Simulation summary

Q: What does r2SCAN+rVV10 give for the (110) facet of cubic Er2CuAl (space group Fm-3m)?
A: The E_vac − E_F is 3.83 eV.

Task: estimate the r2SCAN+U+rVV10 result for monoclinic Cu2VO3(AsO4) (space group Cc).
Answer: magnetic moment 0.00 μB per atom

Task: estimate the the study of a defect (r2SCAN, against HSE06's band edges, with one trapped carrier's self-interaction removed) result for Mg_{In} in orthorhombic InS (space group Pnnm).
Answer: defect formation energy at mid-gap under the most favorable growth conditions 1.40 eV

Q: What does r²SCAN give for the (102) facet of tetragonal Lu2IrIn (space group P4/mmm)?
A: The E_vac − E_F is 3.57 eV.

Q: What does r²SCAN give for cubic CuBC4N4 (space group P-43m)?
A: The bulk modulus B_0 is 68 GPa.

Q: What does r²SCAN give for interstitial H in Ni5B2 (space group C2/c)?
A: The binding energy for single-H insertion is -0.02 eV, the ΔV_rel(H_i) is 1.8 Å³ and the change in total magnetic moment of the cell on adding one H atom is 0.00 Bohr magnetons.

Task: estimate the r²SCAN result for Ge4SeS3 (space group P-1).
Answer: ΔH_f -0.24 eV per atom

Task: estimate the evGW0 result for Sc4C3 (space group I-43d).
Answer: calculated E_gap 0.97 eV

Task: estimate the HSE result for Mo3I8 (space group P21/c).
Answer: calculated E_gap 2.36 eV

Q: What does r²SCAN give for He_{i} in trigonal La2Ga6Al (space group P-3m1)?
A: The binding energy for single-He insertion is -2.14 eV, the ΔV_rel(He_i) is 11.4 Å³ and the change in total magnetic moment of the cell on adding one He atom is 0.00 Bohr magnetons.

Q: What does r2SCAN+rVV10 give for tetragonal Nb3Ni2 (space group I4/mmm)?
A: The V/N is 15.0 A^3/atom.

Task: estimate the r²SCAN result for the (10-12) facet of hexagonal ordered Cr2Ga0.5Al0.5C (space group P-6m2).
Answer: surface energy 1.95 J m-2

Q: What does HSE give for Ag2BeSiTe4 (space group I-4)?
A: The calculated E_gap is 1.70 eV.

Task: estimate the r2SCAN+rVV10 result for RbCdGeAs2 (space group P-1).
Answer: ΔH_f -0.40 eV per atom

Q: What does r2SCAN+rVV10 give for AlB2-type MgB2?
A: The ΔH_f is -0.19 eV per atom.
As measured, it has a formation enthalpy of -0.192 eV/atom (298 K).

Q: What does r2SCAN+rVV10 give for trigonal Pt2SnSe3 (space group P-3m1)?
A: The modulus of elasticity in shear is 28 GPa and the Young's modulus is 75 GPa.

Task: estimate the r²SCAN result for the (110) facet of tetragonal Tb2PdAg (space group P4/mmm).
Answer: DFT-r2SCAN OH adsorption energy -2.40 eV, DFT-r2SCAN OOH adsorption energy 1.29 eV and r2SCAN adsorption energy difference (OH minus OOH) -3.691 eV

Task: estimate the r²SCAN result for orthorhombic Nd4PTe3 (space group Cmmm) (remark: 4f moments left out).
Answer: magnetic moment 0.00 μB per atom

Q: What does r²SCAN give for orthorhombic ScB3O6 (space group Ibam)?
A: The V/N is 8.9 A^3/atom.

Q: What does r²SCAN give for the (31-1) facet of monoclinic Zr2Ti2C3 (space group C2/m)?
A: The E_vac − E_F is 3.56 eV.

Q: What does r²SCAN give for the (0001) facet of trigonal IrPt2 (space group P-3m1)?
A: The surface energy is 1.72 J m-2.

Q: What does r²SCAN give for monoclinic Ga35RuN36 (space group Cm)?
A: The bulk modulus B_0 is 195 GPa.

Q: What does r²SCAN give for Zn3BeSe4 (space group P-43m)?
A: The bulk modulus B_0 is 68 GPa.

Task: estimate the HSE06, on the structure from r2SCAN+rVV10, of the electrons alone, at long wavelengths result for monoclinic FeAsO4.
Answer: optical index n 1.933 and birefringence Δn 0.043

Task: estimate the r2SCAN+rVV10 result for monoclinic SiTeS (space group P21/c).
Answer: single-particle level of the hole polaron measured from the VBM 0.72 eV and self-trapping energy of the hole polaron 0.20 eV

Q: What does r2SCAN+rVV10 give for FeSi4P4 (space group P1)?
A: The V/N is 15.8 A^3/atom.

Q: What does HSE06+D3 give for BiTe7S16 (space group R-3m)?
A: The density ρ is 4.79 g/cm3 and the signed distance to the hull of all other phases (positive above) is 168 meV atom⁻¹.

Q: What does r2SCAN+rVV10 give for hexagonal VW7Se16 (space group P-6m2) (remark: the magnetic order is undecided)?
A: The maximum local magnetic moment is 0.42 Bohr magnetons, the net magnetization is 0.01 T, the Fermi-level spin polarization magnitude is 19 % and the magnetic energy difference ΔE = E_other − E_FM (lowest-energy other order) is 0.0 meV per magnetic atom.

Task: estimate the r2SCAN+rVV10 result for the (013) facet of orthorhombic KMg5Pt2 (space group Immm).
Answer: E_vac − E_F 3.38 eV

Q: What does r²SCAN give for Li3Pd5 (space group Cmmm)?
A: The density ρ is 8.20 g/cm3, the signed distance to the hull of all other phases (positive above) is 57 meV atom⁻¹, the atomisation energy per atom is 3.47 eV per atom and the electronic density of states at the Fermi level N(E_F) is 0.66 per eV per atom.

Q: What does r2SCAN+DMFT at 600 K with a fixed double counting, paramagnetic give for cubic FeNi7 (space group Fm-3m) (double counting: fixed, kelvin: 600)?
A: The gap in the paramagnetic DMFT spectral function is 0.0 eV, the maximum persistent local magnetic moment along one axis in the paramagnetic state (DMFT) is 2.59 Bohr magnetons and the maximum instantaneous local moment along a single axis (DMFT) is 2.82 Bohr magnetons.

Task: estimate the HSE result for orthorhombic SrPbO3 (space group Pnma).
Answer: smallest vertical energy difference, up to 5 eV, between the electron band and the next band near the conduction band edge in HSE06 2.46 eV